LuBa2S3Br (P4/nmm, tetragonal)
functional: r²SCAN+rVV10
avg. Bader charge (Ba): 1.53 e
avg. Bader charge (Lu): 1.92 e
avg. Bader charge (S): -1.39 e
avg. Bader charge (Br): -0.82 e

ZnMg4 (I4/m, tetragonal)
functional: r2SCAN
unscreened free-carrier plasma energy ħω_p: 7.71 eV
minimum unscreened plasma energy over polarizations: 7.54 eV
energy of the lowest plasmon mode: 11.30 eV
−ε1/ε2 at 633 nm: 2.9
solar-weighted absorptance of an optically thick sample: 10 %
visible light transmittance of a 10 nm film: 21 %